Relaxed structures from a DFT study of one Zr atom on free-standing monolayer h-BN with a Stone-Wales defect

They can include metastable forms and reference structures, such as a clean host or a free molecule. Learned potentials proposed many of the starting structures, and made any amorphous part.

A slab (B36N36Zr, net moment 2 μB), relaxed in r2SCAN+rVV10:
73
Lattice="14.9964 0 0 -7.4982 12.9873 0 0 0 14" pbc="T T F"
Zr 6.871 11.906 5.882
B 1.884 0.368 8.038
B 11.86 0.368 8.038
B 14.37 0.385 8.031
B 6.872 9.007 8.039
N 6.872 10.462 8.018
B 5.602 11.172 8.032
B 8.143 11.172 8.031
N -6.874 12.627 8.018
N 5.622 12.627 8.018
B 4.375 0.362 8.067
B 6.872 0.362 8.075
B 9.369 0.362 8.067
N -0.626 1.821 8.104
N 1.874 1.806 8.062
N 4.373 1.805 8.062
N 6.872 1.805 8.065
N 9.371 1.805 8.062
N 11.87 1.806 8.063
B 0.625 2.534 8.091
B 3.125 2.528 8.067
B 5.623 2.526 8.063
B 8.121 2.526 8.063
B 10.619 2.528 8.067
B 13.119 2.534 8.091
N -1.877 3.973 8.105
N 0.625 3.973 8.105
N 3.124 3.97 8.082
N 5.623 3.969 8.066
N 8.122 3.969 8.066
N 10.621 3.97 8.082
B -0.626 4.693 8.11
B 1.874 4.692 8.096
B 4.373 4.69 8.076
B 6.872 4.69 8.064
B 9.371 4.69 8.076
B 11.87 4.692 8.096
N -3.125 6.134 8.106
N -0.626 6.135 8.117
N 1.873 6.134 8.106
N 4.372 6.133 8.082
N 6.872 6.133 8.063
N 9.372 6.133 8.082
B -1.876 6.855 8.114
B 0.623 6.855 8.115
B 3.122 6.853 8.097
B 5.622 6.852 8.068
B 8.122 6.852 8.068
B 10.622 6.853 8.097
N -4.372 8.295 8.106
N -1.875 8.297 8.118
N 0.623 8.297 8.118
N 3.12 8.295 8.106
N 5.621 8.296 8.064
N 8.123 8.296 8.063
B -3.123 9.018 8.111
B -0.626 9.019 8.115
B 1.871 9.018 8.111
B 4.366 9.014 8.092
B 9.378 9.014 8.091
N -5.611 10.454 8.104
N -3.121 10.461 8.105
N -0.626 10.462 8.106
N 1.869 10.461 8.106
N 4.359 10.454 8.105
B -4.368 11.181 8.091
B -1.874 11.184 8.097
B 0.621 11.184 8.097
B 3.115 11.181 8.092
N -4.373 12.627 8.063
N -1.875 12.627 8.082
N 0.623 12.627 8.082
N 3.121 12.627 8.063

A slab (B36N36Zr), relaxed in r2SCAN+rVV10:
73
Lattice="14.9964 0 0 -7.4982 12.9873 0 0 0 14" pbc="T T F"
B 14.371 0.361 5.846
N -0.626 1.798 6.131
N -6.88 12.63 6.131
N 5.629 12.63 6.132
B 1.881 0.365 6.229
B 11.864 0.365 6.229
N 1.881 1.808 6.188
N 11.864 1.808 6.188
B 0.631 2.53 6.229
B 3.127 2.528 6.248
B 10.617 2.528 6.248
B 13.114 2.53 6.229
B 6.872 9.015 6.248
N 6.872 10.454 6.188
B 5.622 11.176 6.229
B 8.123 11.176 6.229
B 4.374 0.362 6.295
B 6.873 0.361 6.316
B 9.371 0.362 6.296
N 4.375 1.804 6.281
N 6.872 1.804 6.307
N 9.37 1.804 6.281
B 5.624 2.526 6.297
B 8.121 2.526 6.297
N -1.875 3.969 6.282
N 0.623 3.969 6.282
N 3.124 3.97 6.281
N 5.623 3.969 6.297
N 8.122 3.969 6.297
N 10.621 3.97 6.281
B -0.626 4.691 6.297
B 1.874 4.691 6.296
B 4.374 4.691 6.297
B 6.872 4.69 6.299
B 9.371 4.691 6.297
B 11.871 4.691 6.296
N -3.125 6.133 6.319
N -0.626 6.133 6.325
N 1.874 6.133 6.319
N 4.373 6.133 6.307
N 6.872 6.133 6.297
N 9.372 6.133 6.307
B -1.875 6.855 6.33
B 0.624 6.855 6.33
B 3.124 6.855 6.316
B 5.623 6.854 6.297
B 8.122 6.854 6.297
B 10.621 6.855 6.316
N -4.375 8.298 6.319
N -1.876 8.298 6.34
N 0.624 8.298 6.341
N 3.123 8.298 6.319
N 5.622 8.296 6.281
N 8.123 8.296 6.281
B -3.125 9.019 6.33
B -0.626 9.019 6.342
B 1.874 9.019 6.33
B 4.373 9.019 6.296
B 9.372 9.019 6.296
N -5.624 10.463 6.282
N -3.125 10.463 6.325
N -0.626 10.462 6.34
N 1.874 10.463 6.325
N 4.373 10.463 6.282
B -4.374 11.184 6.296
B -1.875 11.184 6.33
B 0.624 11.184 6.33
B 3.123 11.184 6.297
N -4.375 12.626 6.282
N -1.876 12.627 6.319
N 0.624 12.627 6.319
N 3.124 12.626 6.282
Zr 14.371 0.361 8.154

A slab (B36N36Zr, net moment 2 μB), relaxed in r2SCAN+rVV10:
73
Lattice="14.9964 0 0 -7.4982 12.9873 0 0 0 14" pbc="T T F"
N 4.354 6.142 5.731
N 1.851 6.154 5.748
B 3.103 6.87 5.749
N 3.111 3.988 5.838
B 1.86 4.713 5.836
B 4.359 4.7 5.786
N 6.856 6.132 5.818
N -0.652 6.155 5.846
B 0.599 6.874 5.805
B 5.603 6.857 5.793
N 3.098 8.312 5.822
N 5.607 3.971 5.851
B -0.642 4.713 5.949
B 6.857 4.69 5.86
N -3.147 6.143 5.92
N 9.357 6.13 5.914
B -1.903 6.876 5.897
B 8.104 6.853 5.901
B 10.601 6.861 5.939
N 0.593 8.318 5.852
N 5.595 8.294 5.892
B -0.658 9.038 5.948
B 1.847 9.032 5.884
N 6.857 1.811 6.037
B 5.605 2.531 5.988
B 8.11 2.529 6.042
N 0.616 4.005 5.985
N 8.109 3.969 5.957
B 9.359 4.687 5.973
B 11.853 4.703 6.004
N -4.396 8.301 6.021
N -1.91 8.322 5.957
N 8.1 8.288 6.025
B 4.348 9.021 5.955
N -0.664 10.478 6.035
N 1.845 10.472 5.993
B 0.592 11.193 6.031
B 6.841 0.369 6.09
B 9.346 0.364 6.144
N 4.358 1.818 6.121
B 3.12 2.566 6.085
N -1.896 3.993 6.054
N 10.611 3.965 6.082
B -3.161 9.043 6.08
B 6.837 8.993 6.105
B 3.097 11.179 6.135
N 0.595 12.636 6.076
N 9.363 1.809 6.161
B 10.617 2.526 6.237
B 9.352 9.003 6.165
N 4.344 10.447 6.185
B -1.917 11.197 6.163
N -1.91 12.64 6.177
N 3.089 12.625 6.227
B 4.341 0.376 6.304
N -3.175 10.486 6.255
N 1.899 1.896 6.413
B 0.635 2.605 6.366
B 13.129 2.585 6.381
B 11.829 0.324 6.516
N 11.875 1.805 6.479
N -5.647 10.397 6.547
N 6.821 10.369 6.519
B -4.422 11.199 6.535
B 5.571 11.128 6.572
N -0.611 1.983 6.694
N -4.392 12.667 6.654
N 5.472 12.532 6.92
B 2.017 0.596 7.038
B 8.077 10.875 7.038
N 1.044 0.321 8.067
B 7.927 12.077 8.145
Zr 13.982 0.734 8.268

A slab (B36N36Zr, net moment 2 μB), relaxed in r2SCAN+rVV10:
73
Lattice="14.9964 0 0 -7.4982 12.9873 0 0 0 14" pbc="T T F"
B 1.881 0.358 5.91
B 4.375 0.361 5.913
B 6.87 0.361 5.914
B 9.364 0.358 5.911
N 1.875 1.804 5.938
N 4.374 1.804 5.928
N 6.871 1.804 5.929
N 9.369 1.804 5.939
B 3.126 2.526 5.94
B 5.622 2.526 5.936
B 8.119 2.526 5.94
N -1.876 3.985 5.892
N 0.624 3.971 5.938
N 3.123 3.969 5.947
N 5.622 3.969 5.948
N 8.121 3.969 5.947
N 10.621 3.971 5.939
B -0.625 4.698 5.91
B 1.875 4.692 5.94
B 4.373 4.691 5.949
B 6.871 4.69 5.949
B 9.369 4.692 5.94
B 11.869 4.698 5.911
N -3.127 6.138 5.903
N -0.625 6.138 5.903
N 1.874 6.134 5.929
N 4.373 6.133 5.948
N 6.872 6.133 5.948
N 9.371 6.134 5.929
B -1.876 6.858 5.899
B 0.625 6.857 5.914
B 3.124 6.854 5.937
B 5.622 6.854 5.95
B 8.121 6.854 5.937
B 10.62 6.856 5.914
N -4.375 8.298 5.908
N -1.876 8.299 5.897
N 0.623 8.298 5.908
N 3.123 8.297 5.929
N 5.622 8.297 5.948
N 8.122 8.297 5.929
B -3.125 9.019 5.899
B -0.626 9.019 5.9
B 1.872 9.017 5.915
B 4.372 9.016 5.941
B 6.873 9.016 5.94
B 9.372 9.017 5.914
N -5.622 10.459 5.902
N -3.125 10.462 5.896
N -0.627 10.462 5.896
N 1.87 10.459 5.903
N 4.371 10.461 5.939
N 6.874 10.461 5.939
B -4.373 11.182 5.898
B -1.876 11.184 5.899
B 0.621 11.182 5.899
B 3.117 11.178 5.911
B 8.128 11.178 5.911
N -6.86 12.619 5.893
N -4.371 12.626 5.902
N -1.876 12.627 5.907
N 0.619 12.626 5.902
N 3.109 12.619 5.893
B 11.85 0.349 5.961
B 14.391 0.349 5.961
N -0.626 1.804 5.974
N 11.87 1.804 5.974
B 0.635 2.532 5.959
B 10.61 2.532 5.96
B 13.121 2.55 5.96
B 5.622 11.171 5.96
N 5.622 12.626 5.974
Zr 13.122 1.085 8.108

A slab (B36N36Zr, net moment 2 μB), relaxed in r2SCAN+rVV10:
73
Lattice="14.9964 0 0 -7.4982 12.9873 0 0 0 14" pbc="T T F"
B 6.88 0.358 5.912
B 9.374 0.361 5.906
B 11.869 0.361 5.906
B 14.363 0.358 5.91
N -0.628 1.804 5.939
N 6.874 1.803 5.94
N 9.372 1.804 5.921
N 11.87 1.804 5.92
B 8.124 2.526 5.935
B 10.621 2.526 5.927
B 13.118 2.526 5.935
N -1.876 3.969 5.94
N 0.623 3.971 5.939
N 3.123 3.985 5.898
N 5.623 3.971 5.94
N 8.122 3.969 5.94
N 10.621 3.969 5.937
B -0.628 4.692 5.935
B 1.872 4.698 5.911
B 4.374 4.698 5.911
B 6.874 4.692 5.935
B 9.372 4.69 5.939
B 11.87 4.69 5.939
N -3.126 6.133 5.936
N -0.627 6.134 5.92
N 1.872 6.137 5.897
N 4.374 6.137 5.897
N 6.873 6.134 5.92
N 9.372 6.133 5.936
B -1.876 6.854 5.926
B 0.622 6.856 5.905
B 3.123 6.857 5.891
B 5.624 6.856 5.906
B 8.122 6.854 5.927
B 10.621 6.854 5.938
N -4.375 8.297 5.939
N -1.876 8.297 5.92
N 0.624 8.298 5.896
N 3.123 8.299 5.884
N 5.622 8.298 5.896
N 8.122 8.297 5.92
B -3.125 9.016 5.934
B -0.625 9.017 5.905
B 1.873 9.019 5.887
B 4.372 9.019 5.887
B 6.871 9.017 5.905
B 9.371 9.016 5.934
N -5.627 10.461 5.939
N -3.124 10.461 5.939
N -0.623 10.459 5.897
N 1.874 10.462 5.884
N 4.372 10.462 5.884
N 6.869 10.459 5.896
B -1.87 11.178 5.911
B 0.626 11.182 5.892
B 3.123 11.183 5.887
B 5.62 11.182 5.891
B 8.116 11.179 5.91
N -6.889 12.619 5.897
N -1.862 12.619 5.898
N 0.628 12.626 5.898
N 3.123 12.626 5.897
N 5.618 12.626 5.896
B 1.853 0.349 5.968
B 4.393 0.349 5.969
N 1.873 1.804 5.983
N 4.373 1.804 5.984
B 0.612 2.532 5.963
B 3.123 2.549 5.969
B 5.633 2.532 5.964
B -4.375 11.171 5.963
N -4.375 12.626 5.983
Zr 3.123 1.083 8.116

A slab (B36N36Zr), relaxed in r2SCAN+rVV10:
73
Lattice="14.9964 0 0 -7.4982 12.9873 0 0 0 14" pbc="T T F"
N 6.813 10.338 5.566
B 6.839 8.917 5.676
B 8.019 11.105 5.715
N 5.589 8.23 5.809
N 8.113 8.252 5.752
B 9.343 9.026 5.846
B 8.12 6.816 5.92
B 4.352 8.978 5.909
N -5.68 10.487 5.88
B 5.615 11.082 5.914
N 6.868 6.094 6.002
N 9.373 6.111 6.034
B 5.606 6.802 5.963
B 10.606 6.868 6.028
N -4.403 8.316 5.975
N 3.102 8.287 6.014
N 4.355 10.423 5.979
N 4.357 6.108 6.102
N -3.139 6.163 6.112
B 3.112 6.848 6.093
B -1.894 6.895 6.132
N -1.906 8.34 6.109
N 0.606 8.329 6.127
B 1.863 9.033 6.105
B -3.166 9.06 6.089
B 6.876 4.662 6.195
B 9.385 4.67 6.198
N -0.638 6.182 6.212
N 1.861 6.154 6.197
B 0.614 6.888 6.171
B -0.65 9.052 6.163
N -3.19 10.506 6.22
N 1.872 10.475 6.192
B 3.138 11.178 6.2
N 8.135 3.948 6.264
N 5.621 3.956 6.327
N 10.642 3.96 6.311
B 4.368 4.681 6.294
B 11.868 4.727 6.258
N -0.653 10.491 6.256
B -4.467 11.228 6.263
B -1.918 11.206 6.323
B 0.617 11.195 6.292
N 5.801 12.478 6.334
B 9.428 0.345 6.43
B 6.871 0.359 6.444
N 9.416 1.791 6.441
B 8.146 2.509 6.388
N -1.879 4.049 6.423
B 1.874 4.729 6.406
B -0.625 4.758 6.411
B 7.37 12.462 6.41
N 0.645 12.632 6.399
N 3.207 12.61 6.406
N 6.881 1.8 6.451
B 5.618 2.518 6.467
B 10.675 2.512 6.45
N 3.118 3.992 6.47
N -1.906 12.643 6.452
B 12.016 0.312 6.553
B 4.323 0.368 6.58
N 4.355 1.815 6.613
N 11.959 1.805 6.612
N 0.627 4.048 6.582
N -4.464 12.647 6.649
B 3.113 2.566 6.692
B 13.137 2.665 6.801
N 1.871 1.897 7.011
B 0.621 2.675 7.032
B 1.857 0.44 7.09
N -0.667 2.152 7.399
N -6.911 12.875 7.54
Zr 13.81 0.502 8.434

A slab (B36N36Zr, net moment 2 μB), relaxed in r2SCAN+rVV10:
73
Lattice="14.9964 0 0 -7.4982 12.9873 0 0 0 14" pbc="T T F"
N 6.802 10.331 5.346
N 8.1 8.246 5.437
B 6.824 8.911 5.407
N 5.578 8.208 5.531
N -4.411 8.309 5.517
B 9.327 9.024 5.484
B 7.982 11.119 5.52
N -3.147 6.146 5.613
N 9.365 6.102 5.611
B 8.108 6.808 5.567
B -1.906 6.885 5.617
B 10.597 6.857 5.56
N -1.908 8.328 5.576
B -3.167 9.048 5.577
B 4.349 8.963 5.609
N -5.701 10.486 5.571
B 5.605 11.1 5.639
N 6.859 6.084 5.694
N -0.656 6.175 5.744
B 5.592 6.78 5.696
N 0.608 8.3 5.69
N 3.1 8.26 5.698
B -0.646 9.029 5.652
B 1.864 9.01 5.711
N 4.354 10.408 5.657
N -3.18 10.493 5.696
N -0.643 10.471 5.723
N 8.131 3.938 5.837
N 10.634 3.946 5.848
B 9.378 4.659 5.752
B 11.856 4.711 5.819
B 3.106 6.822 5.842
B 0.611 6.859 5.792
N 1.876 10.455 5.757
B -4.451 11.212 5.809
B -1.903 11.19 5.78
B 0.626 11.177 5.791
B 3.141 11.167 5.795
B 6.899 0.345 5.924
B 9.441 0.335 5.931
N 9.422 1.778 5.934
B 8.159 2.496 5.906
B 6.869 4.652 5.857
N 4.345 6.077 5.894
N -1.873 12.625 5.926
N 0.663 12.615 5.881
N 3.218 12.608 5.947
N 6.904 1.784 5.961
B 10.678 2.494 5.991
N 1.858 6.12 5.966
N 5.776 12.506 6.011
B 12.025 0.321 6.105
B 4.383 0.35 6.148
B 5.653 2.503 6.093
N 5.622 3.945 6.061
N -1.912 4.035 6.118
B 4.35 4.651 6.147
B -0.682 4.792 6.113
N 11.941 1.787 6.24
B 7.291 12.528 6.164
N -4.398 12.622 6.198
N 4.422 1.792 6.298
B 1.859 4.728 6.381
N 3.111 3.96 6.515
B 13.034 2.667 6.642
N 0.537 4.18 6.592
B 3.252 2.513 6.8
B 2.058 0.379 6.888
N 0.638 0.108 7.127
N 2.346 1.665 7.524
B 0.207 3.198 7.534
N -0.942 2.37 7.615
Zr 0.631 1.472 8.654

A slab (B36N36Zr), relaxed in r2SCAN+rVV10:
73
Lattice="14.9964 0 0 -7.4982 12.9873 0 0 0 14" pbc="T T F"
Zr 0.729 1.556 5.781
N 6.786 10.25 6.633
B 5.543 11.005 6.717
B 7.946 11.093 6.737
N 5.652 12.428 6.745
B 7.165 12.614 6.679
B 6.836 8.867 6.909
N 4.296 10.338 6.906
N -5.735 10.467 7.041
B 11.987 0.234 7.058
N 5.588 8.189 7.107
N 8.117 8.209 7.055
B 4.335 8.925 7.119
B 9.328 8.998 7.113
B 3.094 11.116 7.079
N 3.162 12.561 7.115
B 9.412 0.3 7.288
N 12.018 1.692 7.345
N 9.408 6.066 7.348
B 8.149 6.783 7.259
N -4.408 8.278 7.3
N 1.831 10.429 7.26
N 9.449 1.743 7.378
B 10.733 2.433 7.395
B 9.438 4.62 7.428
N 6.9 6.074 7.395
B 5.636 6.794 7.392
B 10.634 6.819 7.382
N 3.095 8.26 7.397
B -3.185 9.032 7.4
B 1.844 8.998 7.411
N -3.231 10.492 7.407
N -0.688 10.465 7.436
B -4.521 11.218 7.351
B 0.585 11.161 7.351
N 0.618 12.601 7.357
B 6.857 0.336 7.488
B 8.188 2.469 7.484
N 8.181 3.911 7.488
N 10.704 3.888 7.458
B 6.925 4.644 7.544
N -3.105 6.091 7.53
N -1.924 8.307 7.523
B -0.671 9.024 7.516
B -1.955 11.189 7.46
N -1.94 12.633 7.525
N 6.912 1.774 7.566
B 13.248 2.42 7.597
B 11.938 4.628 7.564
B -1.89 6.86 7.619
N 0.589 8.304 7.584
N -4.538 12.674 7.625
B 4.294 0.37 7.667
N 0.258 0.482 7.705
B 5.675 2.507 7.72
N -1.791 3.897 7.728
N 5.673 3.951 7.731
N 4.398 6.128 7.67
B 3.138 6.858 7.665
B 1.762 0.568 7.804
N -0.359 1.833 7.821
N 4.407 1.814 7.823
B 4.437 4.712 7.842
N -0.637 6.156 7.816
B 0.616 6.88 7.784
B -0.607 4.721 7.94
N 1.891 6.187 7.903
N 1.972 1.969 8.01
B 3.232 2.619 7.981
B 0.749 2.706 8.089
N 3.193 4.043 8.071
B 1.932 4.778 8.1
N 0.667 4.1 8.219

A slab (B36N36Zr, net moment 2 μB), relaxed in r2SCAN+rVV10:
73
Lattice="14.9964 0 0 -7.4982 12.9873 0 0 0 14" pbc="T T F"
Zr 8.115 9.782 5.885
B 8.116 6.876 8.041
N 8.116 8.331 8.021
B 6.846 9.041 8.037
B 9.386 9.041 8.03
N -5.631 10.497 8.017
N 6.865 10.497 8.025
B -4.37 11.224 8.036
B 5.605 11.224 8.047
B 8.116 11.242 8.035
B 1.869 0.403 8.088
B 4.369 0.397 8.064
B 6.867 0.395 8.063
B 9.365 0.395 8.067
B 11.863 0.397 8.071
B 14.363 0.403 8.092
N -0.633 1.842 8.102
N 1.869 1.842 8.099
N 4.367 1.839 8.076
N 6.866 1.838 8.064
N 9.365 1.838 8.067
N 11.864 1.839 8.082
B 0.618 2.562 8.105
B 3.118 2.561 8.09
B 5.617 2.559 8.072
B 8.116 2.559 8.064
B 10.615 2.559 8.076
B 13.113 2.561 8.094
N -1.882 4.003 8.101
N 0.618 4.004 8.111
N 3.117 4.003 8.1
N 5.616 4.002 8.079
N 8.116 4.002 8.063
N 10.615 4.002 8.081
B -0.632 4.724 8.109
B 1.867 4.724 8.109
B 4.366 4.722 8.094
B 6.866 4.721 8.067
B 9.366 4.721 8.068
B 11.866 4.722 8.094
N -3.128 6.164 8.103
N -0.631 6.167 8.114
N 1.867 6.167 8.116
N 4.364 6.164 8.106
N 6.865 6.165 8.065
N 9.367 6.165 8.063
B -1.879 6.887 8.108
B 0.618 6.888 8.113
B 3.115 6.887 8.112
B 5.61 6.883 8.094
B 10.622 6.883 8.089
N -4.367 8.323 8.1
N -1.877 8.33 8.103
N 0.618 8.331 8.107
N 3.113 8.33 8.111
N 5.603 8.323 8.11
B -3.124 9.05 8.088
B -0.63 9.053 8.097
B 1.865 9.053 8.102
B 4.359 9.05 8.099
N -3.13 10.496 8.061
N -0.631 10.496 8.083
N 1.867 10.496 8.088
N 4.365 10.496 8.073
B -1.879 11.218 8.067
B 0.618 11.218 8.079
B 3.114 11.218 8.075
N -6.881 12.677 8.105
N -4.381 12.663 8.06
N -1.881 12.661 8.061
N 0.618 12.661 8.068
N 3.117 12.661 8.068
N 5.616 12.663 8.069

A slab (B36N36Zr, net moment 2 μB), relaxed in r2SCAN+rVV10:
73
Lattice="14.9964 0 0 -7.4982 12.9873 0 0 0 14" pbc="T T F"
Zr 0.626 1.085 5.882
B 1.894 0.351 8.033
B 14.35 0.352 8.033
N -0.627 1.807 8.018
N 1.874 1.807 8.019
B 3.134 2.534 8.04
B 13.11 2.534 8.038
B 0.624 2.552 8.032
B 8.122 11.173 8.039
N -6.875 12.629 8.019
B 4.38 0.361 8.093
B 6.874 0.364 8.096
B 9.369 0.364 8.094
B 11.863 0.361 8.09
N 4.375 1.806 8.065
N 6.873 1.807 8.081
N 9.371 1.807 8.08
N 11.869 1.806 8.062
B 5.625 2.529 8.068
B 8.122 2.529 8.074
B 10.619 2.529 8.066
N -1.876 3.973 8.063
N 0.624 3.987 8.105
N 3.124 3.973 8.064
N 5.623 3.971 8.063
N 8.122 3.971 8.065
N 10.621 3.971 8.061
B -0.628 4.701 8.092
B 1.875 4.701 8.092
B 4.375 4.695 8.068
B 6.873 4.693 8.063
B 9.371 4.693 8.062
B 11.869 4.694 8.067
N -3.126 6.136 8.082
N -0.627 6.14 8.106
N 1.874 6.14 8.106
N 4.373 6.136 8.082
N 6.872 6.136 8.066
N 9.371 6.135 8.065
B -1.877 6.859 8.098
B 0.623 6.86 8.111
B 3.124 6.859 8.096
B 5.623 6.857 8.076
B 8.122 6.856 8.064
B 10.621 6.857 8.076
N -4.375 8.299 8.084
N -1.876 8.3 8.107
N 0.624 8.301 8.117
N 3.123 8.3 8.104
N 5.622 8.299 8.081
N 8.122 8.3 8.063
B -3.125 9.02 8.098
B -0.626 9.022 8.115
B 1.873 9.022 8.113
B 4.372 9.02 8.095
B 6.871 9.019 8.068
B 9.372 9.019 8.069
N -5.623 10.463 8.065
N -3.122 10.462 8.107
N -0.625 10.464 8.118
N 1.872 10.464 8.116
N 4.37 10.462 8.103
N 6.871 10.463 8.063
B -4.369 11.181 8.093
B -1.873 11.185 8.112
B 0.624 11.186 8.113
B 3.121 11.185 8.108
B 5.616 11.181 8.09
N -4.361 12.621 8.106
N -1.872 12.628 8.106
N 0.624 12.629 8.104
N 3.119 12.628 8.102
N 5.608 12.621 8.104

A slab (B36N36Zr, net moment 2 μB), relaxed in r2SCAN+rVV10:
73
Lattice="14.9964 0 0 -7.4982 12.9873 0 0 0 14" pbc="T T F"
N 3.11 3.989 5.842
N 5.611 3.978 5.846
B 4.36 4.701 5.801
N 4.348 6.141 5.764
N 1.843 6.156 5.843
B 3.092 6.864 5.807
B 5.599 6.851 5.815
N 8.113 3.975 5.944
B 1.857 4.72 5.9
B 6.863 4.696 5.87
N 6.856 6.139 5.854
B 0.588 6.876 5.925
N 3.078 8.3 5.857
N 5.585 8.289 5.879
B 1.83 9.03 5.94
B 4.325 9.004 5.936
N 6.863 1.816 6.016
B 5.617 2.54 5.979
B 8.118 2.532 6.004
N 0.615 4.019 6.025
N 10.613 3.97 6.049
B -0.652 4.718 6.025
B 9.364 4.693 5.993
N 9.353 6.141 6.005
N -0.661 6.162 5.982
B -1.912 6.883 6.047
B 8.103 6.859 5.981
N 0.578 8.318 5.958
N 1.825 10.469 6.012
Zr 7.563 12.851 6
B 6.853 0.376 6.088
B 9.355 0.365 6.1
N 4.368 1.828 6.112
N 9.366 1.808 6.07
N -0.597 1.856 6.133
B 10.628 2.521 6.095
B 13.14 2.523 6.138
B 3.13 2.566 6.051
N -1.89 3.984 6.086
B 11.858 4.701 6.064
N -3.154 6.152 6.057
B 10.594 6.873 6.072
N -1.924 8.33 6.103
N 8.091 8.298 6.119
B -0.671 9.041 6.064
B 6.822 8.982 6.104
N 4.306 10.429 6.09
N -0.677 10.482 6.114
B 0.579 11.196 6.069
B 3.075 11.183 6.086
N 0.598 12.637 6.078
N 11.878 1.794 6.169
B 0.61 2.593 6.186
N -4.415 8.322 6.169
B -3.173 9.054 6.216
B -1.923 11.206 6.231
N -1.899 12.648 6.191
N 3.097 12.624 6.16
B 11.867 0.345 6.253
B 4.37 0.392 6.319
N 1.893 1.872 6.316
B 9.334 9.035 6.287
N -3.189 10.503 6.35
B 5.527 11.127 6.338
N 6.786 10.387 6.431
N 5.566 12.551 6.39
N -5.688 10.458 6.624
B -4.431 11.225 6.616
N -4.355 12.7 6.705
B 2.078 0.656 7.115
B 7.953 10.847 7.193
N 1.052 0.267 7.991
B -6.905 12.022 8.236

A slab (B36N36Zr, net moment 2 μB), relaxed in r2SCAN+rVV10:
73
Lattice="14.9964 0 0 -7.4982 12.9873 0 0 0 14" pbc="T T F"
N 1.496 0.035 5.686
B -6.395 11.724 5.657
Zr 14.379 0.351 6.198
B 2.126 0.56 6.888
B 7.998 10.907 7.009
N -0.625 2.007 7.306
N 1.911 1.923 7.391
N 5.474 12.514 7.397
B 0.645 2.641 7.529
N 6.762 10.362 7.507
N -5.687 10.463 7.538
N -4.374 12.684 7.529
B 5.515 11.108 7.635
B -4.431 11.231 7.637
B 11.819 0.334 7.703
N 11.865 1.804 7.732
B 13.103 2.59 7.662
B 3.115 2.585 7.837
B 9.322 9.028 7.847
B 4.349 0.395 7.858
N 4.352 1.84 7.935
B 10.612 2.528 7.943
N -1.909 4.009 7.935
N 0.613 4.027 7.93
B 6.805 8.983 7.916
N -3.198 10.504 7.922
N 9.354 1.815 8.04
N 10.599 3.975 8.032
B -0.654 4.726 8.013
B 11.838 4.717 8.037
N -4.427 8.326 8.01
N 8.077 8.297 7.959
B -3.183 9.058 8.021
N 4.306 10.435 8.019
B -1.936 11.213 8.038
N 3.075 12.63 7.973
N -1.919 12.654 8.042
B 6.834 0.381 8.11
B 9.335 0.371 8.058
N 6.847 1.823 8.13
B 5.597 2.547 8.11
B 8.102 2.538 8.122
N 3.097 4 8.119
B 1.85 4.73 8.121
B 9.348 4.697 8.118
N 9.34 6.144 8.125
N -3.167 6.16 8.111
B -1.922 6.886 8.143
B 8.088 6.861 8.123
B 10.579 6.879 8.09
N -1.934 8.333 8.138
B 3.07 11.186 8.072
N 0.582 12.644 8.133
N 5.596 3.985 8.221
N 8.099 3.98 8.164
B 4.344 4.707 8.248
B 6.847 4.701 8.225
N 6.842 6.143 8.24
N -0.669 6.163 8.165
B 0.579 6.881 8.248
N 5.574 8.293 8.193
B -0.681 9.047 8.189
B 4.318 9.01 8.192
N -0.687 10.489 8.153
N 1.82 10.477 8.206
B 0.57 11.203 8.17
N 4.335 6.145 8.343
N 1.832 6.159 8.285
B 3.082 6.869 8.335
B 5.586 6.857 8.281
N 0.569 8.323 8.272
N 3.071 8.308 8.323
B 1.822 9.036 8.275

A slab (B36N36Zr, net moment 2 μB), relaxed in r2SCAN+rVV10:
73
Lattice="14.9964 0 0 -7.4982 12.9873 0 0 0 14" pbc="T T F"
Zr 13.157 1.076 5.882
B 11.876 0.346 8.028
B 14.417 0.346 8.036
N -0.6 1.802 8.021
N 11.896 1.802 8.015
B 0.661 2.529 8.04
B 10.636 2.529 8.034
B 13.146 2.547 8.031
B 5.648 11.168 8.039
N 5.648 12.623 8.018
B 1.907 0.355 8.092
B 4.401 0.358 8.093
B 6.896 0.358 8.092
B 9.39 0.356 8.086
N 1.901 1.801 8.063
N 4.399 1.801 8.078
N 6.897 1.801 8.078
N 9.395 1.801 8.058
B 3.152 2.523 8.066
B 5.648 2.523 8.072
B 8.145 2.524 8.064
N -1.85 3.982 8.103
N 0.65 3.968 8.064
N 3.149 3.966 8.061
N 5.648 3.966 8.064
N 8.147 3.966 8.061
N 10.646 3.968 8.06
B -0.599 4.695 8.091
B 1.901 4.689 8.068
B 4.399 4.688 8.062
B 6.897 4.688 8.063
B 9.395 4.689 8.066
B 11.895 4.695 8.089
N -3.101 6.135 8.105
N -0.599 6.135 8.106
N 1.9 6.131 8.083
N 4.399 6.13 8.066
N 6.898 6.13 8.067
N 9.397 6.131 8.083
B -1.85 6.855 8.111
B 0.651 6.854 8.097
B 3.149 6.851 8.076
B 5.648 6.851 8.065
B 8.147 6.852 8.077
B 10.646 6.854 8.097
N -4.349 8.295 8.106
N -1.85 8.296 8.117
N 0.649 8.295 8.106
N 3.149 8.294 8.083
N 5.648 8.294 8.064
N 8.148 8.294 8.084
B -3.1 9.017 8.114
B -0.601 9.017 8.114
B 1.898 9.014 8.097
B 4.398 9.014 8.068
B 6.899 9.014 8.069
B 9.398 9.014 8.097
N -5.596 10.456 8.106
N -3.099 10.459 8.116
N -0.601 10.459 8.116
N 1.896 10.456 8.104
N 4.397 10.458 8.062
N 6.899 10.458 8.065
B -4.347 11.18 8.11
B -1.85 11.181 8.111
B 0.647 11.18 8.108
B 3.143 11.176 8.089
B 8.154 11.176 8.093
N -6.835 12.616 8.108
N -4.345 12.623 8.103
N -1.85 12.624 8.101
N 0.645 12.623 8.101
N 3.135 12.616 8.099
